Janus SnSSe (space group P3m1), -1.5% biaxial strain in the (0001) plane / DFT-LDA / minimum optical phonon frequency ω_min at the Γ point (imaginary modes negative): 150.3 cm-1
trigonal Mn3Co6In2Sb (space group P-3m1, no. 164) / DFT (PBEsol) / maximum spin magnetic moment on a single atom: 3.147 Bohr magnetons
SnSiGe2O8 (space group P2/m) / HSE06@PBE / calculated smallest direct gap: 3.206 eV
monoclinic Au4InSn (space group C2, no. 5), under biaxial strain of +1.6% in the (001) plane, other dimensions fixed / DFT (PBEsol) / ⟨dNN⟩: 2.878 Å / shortest bond length from Au to its first coordination sphere: 2.876 Å / maximum distance from Au to its first-shell neighbors: 3.524 Å